formula & symmetry & case & theory & remark & result \\
\hline
Co$_5$Cu & Pm, no. 6 & - & PBEsol & doubtful: it relaxed to a cell whose proportions differ from the given one's by over 8% & magnetic moment 1.29 μB/atom \\
HfTi$_2$O$_6$ & P1, no. 1 & neutral O vacancy (site 1 of 6), 36-atom cell, μ$_i$ = μ$_i$(pure element) & SevenNet-0 (machine-learned potential) & - & formation energy 4.63 eV \\
HfTa4Sb4 & I4/m & - & LDA & - & density of states within about 0.4 eV of the Fermi level 0.488 states/eV per atom \\
Zr2PdAu3 & P4mm & neutral Pd-on-Au antisite (next to 5 Au and 5 Zr), 24-atom cell & r2SCAN+SOC & - & density of states within about 0.4 eV of the Fermi level 0.370 states/eV per atom \\
W2Mo2S5Te3 & Pm & neutral Te vacancy (site 2 of 3), 24-atom cell, from the pure elements & vdW-DF3-opt1 & doubtful: it includes the strain energy of another functional's geometry & formation energy 2.51 eV \\
YAgAl & P31m & Pb substituting for Ag (next to 6 Al and 3 Y), 1 in 9 & optB86b-vdW & doubtful: it includes the strain energy of another functional's geometry & substitution energy 0.84 eV \\
MgSc$_2$MoO$_6$ & R3, no. 146 & neutral Mo vacancy, calculated in a cell of 40 atoms & r2SCAN & - & net spin moment of the cell 2 μB; largest spin moment on one atom 0.372 μB \\
ordered In$_{0.25}$Al$_{0.75}$Sb$_{0.25}$As$_{0.75}$ & Pmm2, no. 25 & - & PBEsol & - & volume 25.7 Å³/atom \\